First-principles data

When orthorhombic Sr4TiCoO8 (space group Cmmm, #65) is calculated with SOGGA (remark: doubtful: the average over energy may be far from the value at the Fermi level itself, and can even change the other way), the density of states within about 0.4 eV of the Fermi energy is 0.324 states/eV per atom. We ran HSE06 hybrid DFT on V_Ir^× (next to 12 Ir) in tetragonal Ir3Pt (space group P4/mmm, #123) (48-atom supercell) and found that its density of states within about 0.4 eV of the Fermi energy is 0.830 states/eV per atom. We ran GGA-PBEsol on rhombohedral Y6BiO12 (space group R-3, #148) and found that its density of states within about 0.4 eV of the Fermi energy is 0.577 states/eV per atom. When Sb_Si (next to 3 Co and 1 Ni) in rhombohedral Hf2CoNiSi2 (space group R3m, #160) (substituted fraction x = 1/8) is calculated with GGA-PBEsol, the density of states within about 0.4 eV of the Fermi energy is 0.971 states/eV per atom, the total magnetic moment per cell is 0.003 μ_B and the highest spin magnetic moment among all atomic sites is 0.000 μ_B.